Computed values

BaHf<sub>2</sub>In<sub>2</sub>O<sub>12</sub>Rb<sub>3</sub>Sb (P3m1) by PBEsol => net moment 0.00 μB per atom
Ge<sub>4</sub>IrNi<sub>3</sub> (Pm) by r2SCAN+rVV10 => net moment 0.00 μB per atom